Calculated properties

an extra Bi atom in amorphous Pd80Si20 (relaxed from the largest voids, mean over sites) was studied in PBEsol on r2SCAN geometries (remark: the same calculation in r2SCAN missed its lab check; a learned potential made the glass; single hops understate the barrier to diffusion), where its activation energy of the lowest-barrier elementary jump equals 0.89 eV. Within PBEsol on r2SCAN geometries, an extra Bi atom in amorphous Ru37Ta37N26 (relaxed from the largest voids, mean over sites) (remark: the same calculation in r2SCAN missed its lab check; a learned potential made the glass; single hops understate the barrier to diffusion) is found to have an activation energy of the lowest-barrier elementary jump of 3.65 eV and a solution energy at the transition state of the lowest-barrier hop (bulk Bi reference) of 5.88 eV. Within PBEsol on r2SCAN geometries, Hf_i in amorphous W₃₆Si₁₄N₅₀ (relaxed from the largest voids, mean over sites) (remark: the same calculation in r2SCAN missed its lab check; a learned potential made the glass; single hops understate the barrier to diffusion) is found to have an activation energy of the lowest-barrier elementary jump of 2.61 eV. an extra P atom in amorphous MoN (relaxed from the largest voids, mean over sites) was studied in PBEsol on r2SCAN geometries (remark: the same calculation in r2SCAN missed its lab check; a learned potential made the glass; single hops understate the barrier to diffusion), where its activation energy of the lowest-barrier elementary jump equals 1.66 eV and its solution energy at the transition state of the lowest-barrier hop (bulk P reference) equals 1.67 eV. Sb_i in amorphous TiB₂ (relaxed from the largest voids, mean over sites) was studied in PBEsol on r2SCAN geometries (remark: the same calculation in r2SCAN missed its lab check; a learned potential made the glass; the glass settled further at some sites; other atoms move most in some hops; single hops understate the barrier to diffusion), where its activation energy of the lowest-barrier elementary jump equals 3.60 eV. Within RPBE on r2SCAN geometries, Pd_i in amorphous NbN (relaxed from the largest voids, mean over sites) (remark: the same calculation in r2SCAN missed its lab check; a learned potential made the glass; the glass settled further at some sites; single hops understate the barrier to diffusion) is found to have an activation energy of the lowest-barrier elementary jump of 1.96 eV and a solution energy at the transition state of the lowest-barrier hop (bulk Pd reference) of 2.66 eV. Be_i in amorphous Zr₄₁Si₁₁N₄₈ (relaxed from the largest voids, mean over sites) was studied in PBEsol on r2SCAN geometries (remark: the same calculation in r2SCAN missed its lab check; a learned potential made the glass; the glass settled further at some sites; single hops understate the barrier to diffusion), where its activation energy of the lowest-barrier elementary jump equals 1.17 eV and its solution energy at the transition state of the lowest-barrier hop (bulk Be reference) equals 0.69 eV. Within RPBE on r2SCAN geometries, Li_i in amorphous Ni₅₀Ta₅₀ (relaxed from the largest voids, mean over sites) (remark: the same calculation in r2SCAN missed its lab check; a learned potential made the glass; single hops understate the barrier to diffusion) is found to have an activation energy of the lowest-barrier elementary jump of 1.11 eV. Bi_i in amorphous TaB₂ (relaxed from the largest voids, mean over sites) was studied in DFT-r2SCAN (remark: this method missed its lab check; a learned potential made the glass; other atoms move most in some hops; single hops understate the barrier to diffusion), where its activation energy of the lowest-barrier elementary jump equals 3.87 eV and its solution energy at the transition state of the lowest-barrier hop (bulk Bi reference) equals 9.17 eV. Within PBEsol on r2SCAN geometries, Zr_i in amorphous Cu₅₀Ta₅₀ (relaxed from the largest voids, mean over sites) (remark: the same calculation in r2SCAN missed its lab check; a learned potential made the glass; other atoms move most in some hops; single hops understate the barrier to diffusion) is found to have an activation energy of the lowest-barrier elementary jump of 1.46 eV. Within PBEsol on r2SCAN geometries, Pt_i in amorphous Ru₃₇Ta₃₇N₂₆ (relaxed from the largest voids, mean over sites) (remark: the same calculation in r2SCAN missed its lab check; a learned potential made the glass; single hops understate the barrier to diffusion) is found to have an activation energy of the lowest-barrier elementary jump of 1.70 eV and a solution energy at the transition state of the lowest-barrier hop (bulk Pt reference) of 1.81 eV. Within DFT-r2SCAN, an extra Pd atom in amorphous Ta50N32O18 (relaxed from the largest voids, mean over sites) (remark: this method missed its lab check; a learned potential made the glass; the glass settled further at some sites; other atoms move most in some hops; single hops understate the barrier to diffusion) is found to have an activation energy of the lowest-barrier elementary jump of 1.26 eV and a solution energy at the transition state of the lowest-barrier hop (bulk Pd reference) of 2.18 eV.